Simulation summary

DD-PBE0 on HSE06 geometries predicts that a H interstitial in quartz (SiO₂) (P3₂21) (charge 0, spin 1/2, about C2 symmetry, nucleus: O with 2 Si at 1.61 to 1.62 Å, 2.42 Å from the atom with the most spin, mean of 2 alike) (remark: this charge is never the stable one) has an isotropic part of the ¹⁷O hyperfine tensor of -9.92 MHz, an anisotropic ¹⁷O hyperfine coupling constant b (A∥ = a + 2b) of -4.65 MHz, an e²qQ/h for ¹⁷O of -5.56 MHz and a local spin population from Voronoi analysis of 0.023 electrons.
DD-PBE0 on HSE06 geometries predicts that a W interstitial in monoclinic HfO₂ (P2₁/c) (charge -1, spin 1/2, about C1 symmetry, nucleus: O with 4 Hf at 2.15 to 2.30 Å and 1 W at 2.28 Å, 2.28 Å from the atom with the most spin) has an isotropic part of the ¹⁷O hyperfine tensor of -6.60 MHz, an anisotropic ¹⁷O hyperfine coupling constant b (A∥ = a + 2b) of -1.57 MHz, an e²qQ/h for ¹⁷O of -2.15 MHz and a local spin population from Voronoi analysis of 0.028 electrons.